Computed values

Calculations on ordered Bi2Se0.5S2.5(201) surface (space group C2/m) (half a layer of Se termination above S, from the bulk band edges) with r2SCAN+rVV10 yield an ionization energy of 5.8 eV.

With HSE06 hybrid DFT, we obtain for alpha-barium aluminum pentafluoride(100) surface (F termination above F, F and F, from the bulk band edges) an ionization energy of 10.6 eV.

Calculations on the (110) surface of cubic K2PtBr6 (space group Fm-3m) (ending in 2 Br over K2PtBr2, from the bulk band edges) with r2SCAN+rVV10 yield an ionization energy of 6.9 eV.

Calculations on the (101) surface of RbIn3S5 (space group P2/m) (ending in half a plane of Rb over Rb and S, from the bulk band edges) with HSE06 hybrid DFT yield an ionization energy of 5.0 eV.